Relaxed structures from a DFT study of a free-standing (110) film of 4 cation layers cut from rutile (P42/mnm) TiO2; 2×1 cell, with 4 H2O taken up on each face per 38 Å² cell

They can include metastable forms, forms that only their symmetry keeps from distorting, and reference structures, such as a clean host or a free molecule. Many lattices were held, and may come from another functional. Learned potentials proposed many of the starting structures, and made any amorphous part.

A film (16 H, 40 O and 16 Ti atoms), relaxed in r2SCAN+rVV10:
72
Lattice="5.9013 0 0 0 6.4826 0 0 0 31.5" pbc="T T F"
H 1.92 4.545 7.016
H 4.806 4.478 7.005
O 5.713 4.542 7.343
O 2.812 4.617 7.389
H 2.833 5.49 7.88
H 5.746 3.922 8.108
H 5.826 5.925 8.289
H 1.132 0.366 8.724
H 3.279 1.048 8.663
H 2.892 3.711 8.704
O 0.157 0.224 8.86
O 2.827 0.235 8.923
O 2.952 3.191 9.565
O 0.012 3.238 9.657
Ti 4.485 3.252 10.833
O 1.488 5.244 10.806
O 4.434 5.252 10.764
O 4.428 1.295 10.903
Ti 1.428 3.233 10.853
Ti 2.92 6.469 10.886
Ti 5.867 0.047 10.968
O 1.449 1.302 10.969
O 2.964 3.294 12.142
O 5.892 3.314 12.16
O 5.895 6.446 12.851
O 2.959 6.47 12.86
Ti 2.952 3.245 14.036
O 1.47 1.977 14.096
O 4.433 1.977 14.106
Ti 0 3.25 14.119
O 1.476 4.514 14.148
Ti 1.473 0.003 14.161
Ti 4.419 0.002 14.165
O 4.426 4.513 14.16
O 0.005 0.022 15.39
O 2.946 0.018 15.4
O 0.005 3.218 16.099
O 2.946 3.215 16.11
Ti 1.477 3.234 17.336
Ti 4.433 3.234 17.336
O 4.427 5.206 17.34
O 1.481 1.26 17.404
O 4.419 1.26 17.393
O 1.475 5.206 17.352
Ti 2.948 6.47 17.38
Ti 5.898 6.473 17.464
O 5.893 3.249 18.639
O 2.957 3.273 18.648
O 2.959 6.406 19.34
O 5.888 6.426 19.358
O 1.501 1.935 20.531
Ti 2.983 3.19 20.532
Ti 1.521 0.005 20.646
O 4.424 1.942 20.597
Ti 0.028 3.251 20.613
O 1.462 4.476 20.693
O 4.418 4.468 20.735
Ti 4.365 6.469 20.668
O 2.937 6.482 21.843
O 5.899 0.046 21.935
O 0.123 3.003 22.577
O 2.793 3.013 22.64
H 5.572 2.19 22.837
H 1.817 2.872 22.776
H 0.059 6.009 22.796
H 3.025 3.794 23.211
H 3.104 5.798 23.392
H 0.118 4.23 23.619
O 0.138 5.104 24.111
O 3.138 5.178 24.157
H 1.03 5.175 24.484
H 4.045 5.242 24.495

A film (16 H, 40 O and 16 Ti atoms), relaxed in r2SCAN+rVV10:
72
Lattice="5.9013 0 0 0 6.4826 0 0 0 31.6" pbc="T T F"
H 4.992 2.095 6.994
H 1.962 1.913 7.114
O 2.881 1.844 7.427
O 5.865 2.003 7.401
H 2.953 0.942 7.802
H 5.842 2.588 8.195
H 5.865 0.557 8.375
H 2.92 2.73 8.819
H 1.737 6.041 8.833
H 3.013 5.106 8.893
O 2.747 6.048 8.923
O 0.165 6.285 8.979
O 2.945 3.308 9.633
O 0.009 3.223 9.76
O 4.4 1.201 10.818
Ti 5.876 6.383 10.823
O 1.504 1.22 10.891
Ti 4.482 3.192 10.934
Ti 1.415 3.193 10.977
O 4.402 5.162 10.987
O 1.46 5.16 11.069
Ti 2.93 6.462 11.13
O 2.961 3.166 12.237
O 5.882 3.146 12.256
O 2.954 0.017 12.958
O 5.885 0.023 12.962
Ti 2.948 3.225 14.147
O 1.472 1.964 14.24
Ti 5.896 3.225 14.248
O 1.467 4.498 14.194
O 4.424 4.498 14.208
Ti 1.418 6.473 14.244
O 4.42 1.965 14.257
Ti 4.472 6.473 14.251
O 0 6.47 15.495
O 2.938 6.468 15.495
O 0 3.239 16.199
O 2.938 3.241 16.212
Ti 4.426 3.247 17.449
Ti 2.943 6.481 17.415
O 1.471 1.268 17.495
O 4.415 1.268 17.482
Ti 1.476 3.246 17.452
O 1.463 5.212 17.47
O 4.423 5.212 17.455
Ti 5.893 6.48 17.604
O 2.951 3.274 18.75
O 5.884 3.25 18.741
O 2.952 6.417 19.447
O 5.88 6.438 19.467
O 1.494 1.943 20.637
Ti 2.977 3.189 20.642
Ti 1.527 0.004 20.747
O 4.414 1.949 20.703
Ti 0.022 3.252 20.726
O 1.452 4.481 20.794
O 4.41 4.472 20.838
Ti 4.346 6.468 20.767
O 2.929 0.003 21.954
O 5.891 0.054 22.036
O 0.116 3.001 22.684
O 2.783 3.025 22.743
H 5.59 2.171 22.935
H 1.807 2.886 22.881
H 0.049 6.019 22.893
H 3.022 3.802 23.318
H 3.102 5.802 23.512
H 0.109 4.231 23.739
O 0.129 5.102 24.229
O 3.139 5.177 24.272
H 1.02 5.173 24.605
H 4.048 5.239 24.606
